the reaction HCOO* → CO2* + H* on Ru(10-15) by harmonic transition-state theory on optB88-vdW//rev-vdW-DF2 (remark: the same calculation in rev-vdW-DF2 missed its lab check on barriers) → lg(k_fwd/s⁻¹) at 200 °C 1.2, lg(k_fwd/s⁻¹) at 300 °C 3.2, lg(k_fwd/s⁻¹) at 400 °C 4.6, log₁₀(k_−1/s⁻¹), reverse step, per site with θ = 1 for each reacting adsorbate, T = 300 °C 4.1
Al_i in a-SiOCN:H (11% H), charge +1, Fermi level at mid-gap, mean over cells' lowest sites by HSE06 on r²SCAN geometries (remark: not checked against measurements; the glass is a bond-switching model) → dissolution energy with respect to a free Al atom -3.03 eV
wurtzite ZnO [P63mc], Be on Zn's site, neutral, 1e20 defects/cm³, averaged over directions by HSE06 (partly with r²SCAN force constants) + T-matrix and Boltzmann transport (remark: the same calculation in r2SCAN missed its lab check) → κ_lat at 300 K with the defects modeled as pure mass disorder 48.1 W/m·K, κ_lat at 300 K with the defect modeled as a pure force-constant perturbation 47.7 W/m·K
ScSi [Cmcm, No. 63], scandium vacancy by LAK + defect scattering theory (remark: not checked against measurements) → isotropic average of the dilute-limit defect resistivity per at.% 40.3 μΩ cm per at.%
4H-SiC [P63mc, No. 186], complex of an oxygen-for-carbon substitution and a silicon vacancy, 4H polytype, charge -1, spin 1/2, on the hexagonal site of C and the quasi-cubic site of Si, about C1 symmetry, nucleus: Si with 4 C at 1.83 to 1.90 Å, 1.83 Å from the atom with the most spin by hybrid DFT (HSE06) (remark: the isotropic part lacks core polarization) → A_iso(²⁹Si) 31.4 MHz, axial component b of the ²⁹Si hyperfine tensor (A∥ = a + 2b) 0.94 MHz
CH3CH2OH(ads) → CH2CH2OH(ads) + H(ads) on Ir(111) at a F precoverage of 11.6 nm⁻², 1.03 nm² cell by harmonic transition-state theory on r²SCAN+rVV10//rev-vdW-DF2 (remark: the same calculation in rev-vdW-DF2 missed its lab check on clean surfaces' barriers; any barrier to entering the layer is left out) → log10 of the reactive sticking probability at 300 °C, assuming no blocking by the layer 0.0
atomic Cl adsorbed on Ni/Si-terminated NiSi(111) by detailed balance with unit sticking on optB88-vdW//rev-vdW-DF2 (remark: the same calculation in rev-vdW-DF2 missed its lab check on binding energies) → log10(k_d/s⁻¹) for desorption at 200 °C -26.0, log10(k_d/s⁻¹) for desorption at 300 °C -19.0, log10(k_d/s⁻¹) for desorption at 400 °C -14.1
Cu2SnTe3 [Imm2, No. 44], r2SCAN structure, axes a < c < b by LAK (remark: without dispersion, so weakly bound layers or chains may lie too far apart; its Fermi surface is small, so slight doping could change this greatly; it has a gap, or nearly one, in some functional, so may be no metal) → average carrier speed at the Fermi level 3.39 ×10⁵ m/s